First-principles data

Ag6BiMg [P-6m2], gold atom occupying a silver lattice site (site 2 of 2), substituted fraction x = 1/18 | PET-MAD-S 1.6 (machine-learned potential) | substitution energy E_sub -0.32 eV
MgPd3O6 [Cmmm], Ir substituting for Pd (6-fold site), 1 in 12 | r2SCAN+D3(BJ)-ATM (remark: doubtful: it includes the strain energy of another functional's geometry) | substitution energy E_sub -0.87 eV